Computed values

MgO$_2$V (Fd-3m, cubic) | derived from the RPA on the spins' coupling (on r2SCAN+U's orbitals) | ΔE$_{RPA}$ = E(FM) − E(lowest antiparallel order) 215 meV per magnetic atom
AgGaMn$_2$Te$_4$ (C2, monoclinic) | derived from the RPA on the spins' coupling (on r2SCAN+U's orbitals) | ΔE$_{RPA}$ = E(FM) − E(lowest antiparallel order) 254 meV per magnetic atom
Ca$_3$Cr$_4$O$_8$Sr (P4/mmm, tetragonal) | derived from the RPA on the spins' coupling (on r2SCAN+U's orbitals) | ΔE$_{RPA}$ = E(FM) − E(lowest antiparallel order) 333 meV per magnetic atom
F$_2$O$_{13}$Si$_4$V$_6$ (P-1, triclinic) | derived from the RPA on the spins' coupling (on r2SCAN+U's orbitals) | ΔE$_{RPA}$ = E(FM) − E(lowest antiparallel order) 262 meV per magnetic atom
Na6Co2O5 (P42/mnm) | derived from the RPA on the spins' coupling (on r2SCAN+U's orbitals) | ΔE$_{RPA}$ = E(FM) − E(lowest antiparallel order) 88 meV per magnetic atom